First-principles data

When F on O's site next to P on Si's site in Si2N2O [Cmc21] (charge -2, C1 symmetry) is calculated with RPBE at r2SCAN's lattice, the bond length F-Si (at the defect) is 1.593 Å.
We ran HSE06 at r2SCAN's lattice on the F_O-V_Hf associate in zircon-type hafnium silicate (charge state -1, C1 symmetry) and found that its bond length F-Si (at the defect) is 1.609 Å and its bond length O-O (at the defect) is 1.448 Å.
We ran r2SCAN+rVV10 on a surface F atom (bonded to Si, and to Zr of the adsorbate; level with the adsorbate-free surface's top heavy atom; one of 2 alike) beside intact adsorbed ZrCl4 on F–Si(100)(2×1) with one Si–F bond per dimer atom (surface concentration Γ = 0.85 nm⁻²) (remark: at best metastable, as a reacted form is lower) and found that its bond length F-Si is 1.63 Å and its bond length F-Zr (to the adsorbate) is 2.68 Å.